DFT results

* baddeleyite-type hafnium(IV) oxide, Tc dopant on a Hf site, net spin moment: 0 μB for charge +3, 1 μB for charge +2: HISS (remark: the host itself traps this carrier about as well; this method missed its lab check) (+3/+2) defect level above the top of the valence band 0.51 eV, (+3/+2) defect level below the bottom of the conduction band 6.07 eV